DFT-PBEsol run on MoSeTe, ultrathin sheet finished: work function φ = 4.78 eV
vdW-DF-cx run on tetragonal YScInN3 (space group I4mm), neutral N vacancy (VN) (next to 1 In, 4 Sc and 1 Y), calculated in a cell of 30 atoms finished: calculated largest spacing between adjacent energy levels near the Fermi level = 0.533 eV, calculated HOMO-LUMO gap = 0.000 eV